Calculated properties

transition-state theory on r2SCAN+rVV10 predicts that the reaction O-H* + HfCp2Me2 → O-Hf(C5H5)2Me* + CH4 (HfCp2Me2 = bis(cyclopentadienyl)dimethylhafnium) at a full inhibitor layer of aniline (bound by aniline + OH* → C6H6N* + H2O; 4.2 per nm²), less one molecule per cell, on amorphous HfO2 with 6.7 OH per nm² (1.19 nm² cell, gas at 10 Pa) (remark: not checked against measurements; one patch of a glass that a learned potential made; with estimated vibrations) has a log10 of the prefactor of the reaction from the adsorbed state in s⁻¹ at 250 °C of 11.3 and a log10 of the forward rate constant from the adsorbed state (s⁻¹) at 250 °C of -8.7. transition-state theory on r2SCAN+rVV10 predicts that the reaction O-H* + Ru(tmm)(CO)3 → O-Ru(CO)3(tmm·H)* (Ru(tmm)(CO)3 = tricarbonyl(trimethylenemethane)ruthenium) at a full inhibitor layer of acetic acid (bound by AcOH + OH* → C2H3O2* + H2O; 0.7 per nm²) on methylated amorphous SiO2 (a model of SiOCH), with 2.8 Si-CH3 and 1.4 OH per nm² (1.45 nm² cell, gas at 10 Pa) (remark: not checked against measurements; one patch of a glass that a learned potential made; the slab may have a lower form; with estimated vibrations) has a log10 of the prefactor of the reaction from the adsorbed state in s⁻¹ at 250 °C of 13.1 and a log10 of the forward rate constant from the adsorbed state (s⁻¹) at 250 °C of -11.4.